a chalcopyrite-type ZnSnSb2(110) slab (6.6 Å thin film) was studied in SCAN, where its E_vac − EF equals 4.80 eV.